wurtzite AlN [P63mc], Ti on Al's site next to interstitial H, charge 0, Cs symmetry / r2SCAN meta-GGA / bond length r(H–Ti) in the defect centre: 1.719 Å / total magnetic moment (spin contribution): 0 μ_B
β-Si3N4 [P6_3/m], Ti-on-Si substitution neighboring a H interstitial (Ti_Si–H_i), charge -1, Cs symmetry / PBEsol at r²SCAN's lattice / bond length r(H–Ti) in the defect centre: 1.741 Å
4H-SiC [P6_3mc], Ti-on-Si substitution neighboring a H interstitial (Ti_Si–H_i), 4H polytype, charge -1, Cs symmetry / r2SCAN meta-GGA / bond length r(H–Ti) in the defect centre: 1.746 Å / total magnetic moment (spin contribution): 0 μ_B